{"compound": "Ce1 Li2 Mo1 O4", "space_group": "I-4m2, #119", "method": "r2SCAN+U", "mean Bader charge (Li) [e]": 0.91, "mean Bader charge (Ce) [e]": 2.02, "mean Bader charge (Mo) [e]": 1.89, "mean Bader charge (O) [e]": -1.43}
{"compound": "Ni7 Sb2 Sn1", "space_group": "I4/mmm, #139", "method": "r2SCAN", "electrons per atom (filled shells, Sb 5s)": 1.6, "band centre from the Fermi level (filled shells, Sb 5s) [eV]": -10.52, "electrons per atom (filled shells, Sb 5p)": 3.7, "band centre from the Fermi level (filled shells, Sb 5p) [eV]": -4.33}
{"compound": "Ba4 Ca1 Cu2 F28 V4", "space_group": "C2, #5", "method": "r2SCAN+U", "magnetisation [T]": 0.085}
{"compound": "Cu1 In5 La1 Ni1", "space_group": "Imm2, #44", "method": "r2SCAN", "permittivity at 633 nm (ε1)": -4.6, "permittivity at 633 nm (ε2)": 26}
{"compound": "Ag2 Am1 Br8", "space_group": "C2/m, #12", "method": "r2SCAN+rVV10", "hole density of states mass [m_e]": 4.9, "effective density of valence states at 300 K [per cm³]": 2.7e+20, "distance to the next valence band of its spin [eV]": 0.00}
{"compound": "Ag1 Hf1 Pd1", "space_group": "P4/nmm, #129", "method": "r2SCAN", "bulk modulus [GPa]": 148}
{"compound": "Fe3 Pt12 V1", "space_group": "P4/mmm, #123", "method": "r2SCAN", "volume [Å³/atom]": 15}
{"compound": "Ba1 F6 Mg1 Sr1", "space_group": "P-31c, #163", "method": "r2SCAN", "distance to the next valence band [eV]": 0.00}
{"compound": "Cu1 Ti3 Zn12", "space_group": "P4/mmm, #123", "method": "r2SCAN", "states at the Fermi level [per eV per atom]": 0.43}
{"compound": "Ga2Al2As2O9", "space_group": "Pbam", "method": "r2SCAN", "electron density of states mass [m_e]": 0.85, "effective density of conduction states at 300 K [per cm³]": 2e+19, "distance to the next conduction band [eV]": 0.81, "hole mass [m_e]": 4.6, "hole density of states mass [m_e]": 6.9, "effective density of valence states at 300 K [per cm³]": 4.5e+20}
{"compound": "Br1 N1 O3", "space_group": "P212121, #19", "method": "r2SCAN+rVV10", "bulk modulus [GPa]": 15}
{"compound": "F1 O1 V1", "space_group": "P21/c, #14", "method": "r2SCAN+U", "energy of formation [eV/atom]": -2.8}